Simulation summary

We ran PBEsol+DMFT on FeSi-type MnSi ((001) biaxial strain, ε = +2.25%) and found that its highest long-lived on-site d-electron moment in the paramagnetic (PM) phase is 0.898 Bohr magnetons, its largest instantaneous d-shell magnetic moment is 2.092 Bohr magnetons and its quasiparticle mass enhancement factor m*/mb is 2.121.
When Fe6Co4MnNi [No. 12] is calculated with PBEsol+DMFT, the highest long-lived on-site d-electron moment in the paramagnetic (PM) phase is 2.229 Bohr magnetons and the largest instantaneous d-shell magnetic moment is 2.865 Bohr magnetons.
We ran PBEsol+DMFT on YNiHgGe2 [No. 119] and found that its highest long-lived on-site d-electron moment in the paramagnetic (PM) phase is 0.045 Bohr magnetons, its largest instantaneous d-shell magnetic moment is 0.945 Bohr magnetons and its quasiparticle mass enhancement factor m*/mb is 1.152.
When LiTiZnGa [Pmmm] is calculated with PBEsol+DMFT, the highest long-lived on-site d-electron moment in the paramagnetic (PM) phase is 0.269 Bohr magnetons, the largest instantaneous d-shell magnetic moment is 1.716 Bohr magnetons and the quasiparticle mass enhancement factor m*/mb is 1.218.
When Fe5Ni [P4/mmm] is calculated with PBEsol+DMFT (remark: not the ground state), the highest long-lived on-site d-electron moment in the paramagnetic (PM) phase is 1.925 Bohr magnetons and the largest instantaneous d-shell magnetic moment is 2.443 Bohr magnetons.
We ran PBEsol+DMFT on TaTiVN3 [No. 174] and found that its highest long-lived on-site d-electron moment in the paramagnetic (PM) phase is 0.160 Bohr magnetons, its largest instantaneous d-shell magnetic moment is 1.724 Bohr magnetons and its quasiparticle mass enhancement factor m*/mb is 1.191.
We ran PBEsol+DMFT on CoAuSn4 [P4/mmm] and found that its highest long-lived on-site d-electron moment in the paramagnetic (PM) phase is 0.156 Bohr magnetons, its largest instantaneous d-shell magnetic moment is 1.363 Bohr magnetons and its quasiparticle mass enhancement factor m*/mb is 1.200.
We ran PBEsol+DMFT on BaLaNi2P2 [No. 164] and found that its highest long-lived on-site d-electron moment in the paramagnetic (PM) phase is 0.077 Bohr magnetons, its largest instantaneous d-shell magnetic moment is 0.976 Bohr magnetons and its quasiparticle mass enhancement factor m*/mb is 1.273.
We ran PBEsol+DMFT on WRh2Al [No. 139] and found that its highest long-lived on-site d-electron moment in the paramagnetic (PM) phase is 0.061 Bohr magnetons, its largest instantaneous d-shell magnetic moment is 1.224 Bohr magnetons and its quasiparticle mass enhancement factor m*/mb is 1.050.
When YNi2Si2 [I4/mmm] (-2% biaxial strain in the (110) plane) is calculated with PBEsol+DMFT, the highest long-lived on-site d-electron moment in the paramagnetic (PM) phase is 0.075 Bohr magnetons, the largest instantaneous d-shell magnetic moment is 0.980 Bohr magnetons and the quasiparticle mass enhancement factor m*/mb is 1.160.
When MgTaRuIr [F-43m] is calculated with PBEsol+DMFT, the highest long-lived on-site d-electron moment in the paramagnetic (PM) phase is 0.038 Bohr magnetons, the largest instantaneous d-shell magnetic moment is 1.406 Bohr magnetons and the quasiparticle mass enhancement factor m*/mb is 1.056.
We ran PBEsol+DMFT on V3Mo2Ru [No. 123] and found that its highest long-lived on-site d-electron moment in the paramagnetic (PM) phase is 0.128 Bohr magnetons, its largest instantaneous d-shell magnetic moment is 1.829 Bohr magnetons and its quasiparticle mass enhancement factor m*/mb is 1.175.
When TaNbAg [No. 129] is calculated with PBEsol+DMFT, the highest long-lived on-site d-electron moment in the paramagnetic (PM) phase is 0.000 Bohr magnetons, the largest instantaneous d-shell magnetic moment is 1.718 Bohr magnetons and the quasiparticle mass enhancement factor m*/mb is 1.031.
We ran PBEsol+DMFT on SrCo2Pb2 [No. 139] and found that its highest long-lived on-site d-electron moment in the paramagnetic (PM) phase is 0.407 Bohr magnetons, its largest instantaneous d-shell magnetic moment is 1.483 Bohr magnetons and its quasiparticle mass enhancement factor m*/mb is 1.662.
When TiWCu [No. 129] is calculated with PBEsol+DMFT, the highest long-lived on-site d-electron moment in the paramagnetic (PM) phase is 0.083 Bohr magnetons, the largest instantaneous d-shell magnetic moment is 1.619 Bohr magnetons and the quasiparticle mass enhancement factor m*/mb is 1.080.
We ran PBEsol+DMFT on Ba2CoSbO6 [Fm-3m] (remark: not the ground state) and found that its highest long-lived on-site d-electron moment in the paramagnetic (PM) phase is 3.736 Bohr magnetons and its largest instantaneous d-shell magnetic moment is 3.768 Bohr magnetons.
We ran PBEsol+DMFT on VMo3N4 [No. 187] and found that its highest long-lived on-site d-electron moment in the paramagnetic (PM) phase is 0.071 Bohr magnetons, its largest instantaneous d-shell magnetic moment is 1.671 Bohr magnetons and its quasiparticle mass enhancement factor m*/mb is 1.132.
When Ca5VO6 [C2/m] (+2% uniaxial strain along [010], other dimensions held) is calculated with PBEsol+DMFT (remark: not the ground state), the highest long-lived on-site d-electron moment in the paramagnetic (PM) phase is 2.940 Bohr magnetons and the largest instantaneous d-shell magnetic moment is 3.006 Bohr magnetons.
When HfTi2C [No. 65] is calculated with PBEsol+DMFT, the highest long-lived on-site d-electron moment in the paramagnetic (PM) phase is 0.105 Bohr magnetons, the largest instantaneous d-shell magnetic moment is 1.589 Bohr magnetons and the quasiparticle mass enhancement factor m*/mb is 1.119.
When W2VC3 [No. 8] is calculated with PBEsol+DMFT, the highest long-lived on-site d-electron moment in the paramagnetic (PM) phase is 0.175 Bohr magnetons, the largest instantaneous d-shell magnetic moment is 1.742 Bohr magnetons and the quasiparticle mass enhancement factor m*/mb is 1.110.
We ran PBEsol+DMFT on CuPtF6 [No. 148] (+2% [0001] uniaxial strain) and found that its highest long-lived on-site d-electron moment in the paramagnetic (PM) phase is 0.951 Bohr magnetons and its largest instantaneous d-shell magnetic moment is 0.985 Bohr magnetons.
We ran PBEsol+DMFT on Nb3WO6 [No. 146] and found that its highest long-lived on-site d-electron moment in the paramagnetic (PM) phase is 0.283 Bohr magnetons, its largest instantaneous d-shell magnetic moment is 1.574 Bohr magnetons and its quasiparticle mass enhancement factor m*/mb is 1.199.
We ran PBEsol+DMFT on Ni2Co3Pd [No. 187] ((11-20) biaxial strain, ε = -1.5%) and found that its highest long-lived on-site d-electron moment in the paramagnetic (PM) phase is 1.272 Bohr magnetons, its largest instantaneous d-shell magnetic moment is 1.766 Bohr magnetons and its quasiparticle mass enhancement factor m*/mb is 2.907.
We ran PBEsol+DMFT on NbTa5C6 [No. 164] and found that its highest long-lived on-site d-electron moment in the paramagnetic (PM) phase is 0.082 Bohr magnetons, its largest instantaneous d-shell magnetic moment is 1.657 Bohr magnetons and its quasiparticle mass enhancement factor m*/mb is 1.012.
We ran PBEsol+DMFT on PdRh2Al3 [No. 164] and found that its highest long-lived on-site d-electron moment in the paramagnetic (PM) phase is 0.072 Bohr magnetons, its largest instantaneous d-shell magnetic moment is 1.111 Bohr magnetons and its quasiparticle mass enhancement factor m*/mb is 1.078.
We ran PBEsol+DMFT on Co4Ni4AsP3 [No. 107] (pressure: 10 GPa) and found that its highest long-lived on-site d-electron moment in the paramagnetic (PM) phase is 0.073 Bohr magnetons, its largest instantaneous d-shell magnetic moment is 1.349 Bohr magnetons and its quasiparticle mass enhancement factor m*/mb is 1.306.
When Ba2PdAgC [P4/mmm] is calculated with PBEsol+DMFT, the highest long-lived on-site d-electron moment in the paramagnetic (PM) phase is 0.008 Bohr magnetons, the largest instantaneous d-shell magnetic moment is 0.789 Bohr magnetons and the quasiparticle mass enhancement factor m*/mb is 1.005.
When NiIn2 [I4/mcm] is calculated with PBEsol+DMFT, the highest long-lived on-site d-electron moment in the paramagnetic (PM) phase is 0.032 Bohr magnetons, the largest instantaneous d-shell magnetic moment is 0.957 Bohr magnetons and the quasiparticle mass enhancement factor m*/mb is 1.149.
We ran PBEsol+DMFT on WSnMo2S8 [No. 187] and found that its highest long-lived on-site d-electron moment in the paramagnetic (PM) phase is 0.000 Bohr magnetons and its largest instantaneous d-shell magnetic moment is 1.738 Bohr magnetons.
When TaMnIrAl [No. 216] is calculated with PBEsol+DMFT, the highest long-lived on-site d-electron moment in the paramagnetic (PM) phase is 0.044 Bohr magnetons and the largest instantaneous d-shell magnetic moment is 1.703 Bohr magnetons.
We ran PBEsol+DMFT on DyMn2GeSi [No. 107] (with the lattice vectors of LaMn2GeSi) and found that its highest long-lived on-site d-electron moment in the paramagnetic (PM) phase is 2.295 Bohr magnetons and its largest instantaneous d-shell magnetic moment is 2.839 Bohr magnetons.
We ran PBEsol+DMFT on Nb2C [P-3m1] (-1.2% uniaxial strain along [0001]) and found that its highest long-lived on-site d-electron moment in the paramagnetic (PM) phase is 0.000 Bohr magnetons, its largest instantaneous d-shell magnetic moment is 1.682 Bohr magnetons and its quasiparticle mass enhancement factor m*/mb is 1.076.